We ran optB88-vdW on rev-vdW-DF2 geometries on an ordered monolayer of the phosphonic acid C6H7O3P (R-PO(OH)2 → RPO3H* + H*, R = phenyl, H* on a surface anion) on clean (110) facet of RuO2 (remark: not checked against measurements; r2SCAN+rVV10's magnetism here may be an artefact; a small difference, which magnifies errors; at one density or more, not every molecule is bonded to the surface; at one density or more, protons moved, so the layer isn't quite the equation's product; at one density or more, without spin, though the layer may be magnetic) and found that its incremental reaction energy per added molecule (3.40 → 5.10 nm⁻², negative if exothermic) is -1.2 eV.